Simulation summary

Formula; System; Theory; Remark; Result
non-crystalline Ta2O5 with 4.7 surface OH groups per square nanometer; reaction O-H* + HfCp(OMe)3 → O-Hf(C5H5)(OMe)2* + MeOH (HfCp(OMe)3 = (cyclopentadienyl)trimethoxohafnium), 1.27 nm² supercell; optB88-vdW//r2SCAN+rVV10; "not checked against measurements; one patch of a glass that a learned potential made; the slab has a lower form"; "reaction energy (from the separated reactants to the adsorbed products) -2.12 eV; reaction energy (from the separated reactants to the separated products) -1.04 eV; desorption energy of the gaseous product 1.07 eV"
the gas-phase reaction Rh(EtCp)(cod) → Rh(cod) + EtCp; cod: 1,5-cyclooctadiene; a collision-limit estimate on PBE0-D3(BJ) with Lindemann falloff; not checked against measurements; log10 of an upper bound on the rate constant in s⁻¹ (300 °C, in 100 Pa of N2) -13.0
(-111)-oriented monoclinic HfO2 after surface hydroxylation (2.3 × 10¹⁴ terminal and 2.3 × 10¹⁴ bridging OH groups/cm²); "surface Hf atom (bonded to 6 O, and to Br of the adsorbate; 2.0 Å below the adsorbate-free surface's top heavy atom) beside reacted HBr (split into Br (on Hf) and H (on O)), surface coverage 0.76 nm⁻²"; HSE06 ΔSCF on r2SCAN+rVV10 geometries; "its lab check passed, but had no case like this; other products may be lower; less sure for a transition metal in a compound"; core-level Hf 4f7/2 binding-energy shift (relative to the substrate's own line) 0.16 eV
amorphous phase of In-Ga-Zn-O with 1:4:1 cation stoichiometry; Zn atom (bonded to 4 O at 1.92 to 2.00 Å), non-defective cell, melt-quench realization 2; DFT (r2SCAN); "such values missed their lab check; a learned potential made the glass"; "quadrupole coupling C_Q of ⁶⁷Zn -11.7 MHz; field-gradient asymmetry η 0.59"